At the DFT-r2SCAN level, TaMo₃Ru₁₀Co₂ (I4/mmm) shows a unit-cell parameter a of 5.395 Å, a lattice parameter c of 15.12 Å, a mass density of 12.05 g/cm3, a mean nearest-neighbor separation of 2.644 Å, a shortest bond length from Ru to its first coordination sphere of 2.624 Å and a longest Ru–neighbour distance in the first coordination sphere of 2.753 Å.
According to optB86b-vdW, Sc₅RhPd₄ (P4/mmm) has an electronic DOS in a window of about ±0.2 eV centered on the Fermi energy of 0.645 states/eV per atom.